## monoclinic AlCaO₅Os (space group C2/c)
a learned potential, which relaxed it where DFT didn't results
MLIP-relaxed volume: 11.97 A^3/atom
formation energy after relaxation with a machine-learned potential only: -2.404 eV/atom
energy above the hull after geometry optimization with a machine-learning force field alone: 27 meV/atom

## rhombohedral B₆Co₁₂Tb (space group R-3m)
DFT (r2SCAN) results
density: 8.34 g/cm3
E_hull (compound itself excluded from the hull): 20 meV/atom
density of states at the Fermi level: 0.58 per eV per atom

## CsMnI3 (space group P63/mmc)
r2SCAN+rVV10 results
density: 4.83 g/cm3
E_hull (compound itself excluded from the hull): -18 meV/atom
cohesive energy (E_coh): 2.96 eV/atom

## rutile-type magnesium hydride
hybrid DFT (HSE06) results
formation enthalpy: -0.22 eV/atom
lab value: formation enthalpy = -0.26 eV/atom (298.15 K)

## YbCO (space group C2/m), U: 5, valence: 3
r2SCAN+U, with Yb³⁺ and U = 5 eV results
top of the occupied 4f states (r2SCAN+U): -3.4 eV
bottom of the unoccupied 4f states (r2SCAN+U): 2.6 eV

## monoclinic terbium disulfide (space group P2₁/c)
DFT-PBEsol results
remark: 4f levels left out
calculated bandgap energy: 0.00 eV

## monoclinic BaPb₂Pd₂ (space group C2/m)
DFT (r2SCAN) results
atomic volume: 27.0 A^3/atom

## tetragonal CrMoO₄ (space group I4₁md)
r2SCAN+U results
formation enthalpy: -2.16 eV/atom